| compound | symmetry | case | method | result | expt. |
|---|---|---|---|---|---|
| KAg2PS4 | I-42m | - | hybrid DFT (HSE06) | calculated minimum direct band gap 3.103 eV | - |
| Sr3CaBr8 | I4/mmm | +1.5% uniaxial strain along [001] | evGW0@PBEsol | calculated VBM–CBM gap 6.0 eV | - |
| V8Ir | I4/mmm | - | DFT (r2SCAN) | E$_f$ -0.3 eV/atom | - |
| NiSi2 | Fm-3m | -1% biaxial strain in the (001) plane | DFT (PBEsol) | resistivity ρ at 300 K 11 uOhm cm | unstrained NiSi2 (Fm-3m): resistivity = 50 μΩ cm (approximate) |